Simulation summary

EAM (force field) gives Fe6CoPt [P4/mmm] (+3% biaxial strain in the (001) plane, other dimensions held) an energy relative to the unstrained cell of 27.43 meV/atom and a mean in-plane stress, positive in tension of 11.80 GPa. PBE predicts that berlinite (AlPO4) [P3121] (at 15 GPa) has a hole mass (harmonic mean over directions) of 3.216 m_e. GFN1-xTB (tight binding) gives ordered GaP0.5As0.5 [P3m1] (remark: without LO-TO splitting) a highest zone-center phonon of 301 cm-1. PBEsol predicts that Sc2FeAlO6 [C2/m] has a density of states within about 0.2 eV of the Fermi level of 0.267 states/eV per atom and a spin polarisation near the Fermi level of -64.93 %. PBEsol0 predicts that ordered Sn0.5Ge0.5S0.25Te0.75 [Cm] has a calculated smallest direct gap of 1.371 eV. PET-OMat-S (machine-learned potential) gives Sr2SbVO6 [P4/mmm] a lowest optical phonon at the zone centre (negative if imaginary) of 79.37 cm⁻¹. PBEsol gives ordered CdS0.5Se0.5 [R3m] a lattice constant a of 4.215 Å, a lattice constant c of 20.69 Å, a density of 5.255 g/cm³ and a mean distance to the nearest neighbour of 2.555 Å. LDA predicts that ZnTe [F-43m] has a bulk modulus of 56 GPa. Experimentally, it has a bulk modulus of 51 GPa (cubic ZnS type, mean cation polyhedral modulus, equals crystal's by symmetry). LDA predicts that NiAs-type CrAs [P63/mmc] has a density of states within about 0.2 eV of the Fermi level of 0.618 states/eV per atom, a spin polarisation near the Fermi level of 21.55 % and a largest spin moment on one atom of 2.450 μB. As measured, CrAs (MnP type, Pnma) has an ordered moment of 1.67 μB (for Cr, double helix). PBE0@PBE predicts that ordered ZnS0.5Se0.5 [R3m] has a calculated band gap of 3.47 eV. MACE-MPA-0 (machine-learned potential) predicts that AgMg2InSe4 [Cm] (remark: without LO-TO splitting) has a highest zone-center phonon of 275 cm-1. r2SCAN+rVV10 predicts that HfPtSe4 [P-3m1] has a density of states within about 0.4 eV of the Fermi level of 0.115 states/eV per atom. SevenNet-0 (machine-learned potential) predicts that ZnSiSb2 [P3m1] (+1.2% uniaxial strain along [0001]) has an energy relative to the unstrained cell of 0.708 meV/atom and a uniaxial stress, positive in tension of 0.664 GPa. PBEsol gives TiNb2MoN4 [P3m1] a bulk modulus of 334 GPa. PBE predicts that InAlTe3 [P63/mmc] (at 2 GPa) has a change in volume of -4.273 %. PBE gives Lu3Ni11B4 [P6/mmm] a formation energy of -0.51 eV/atom.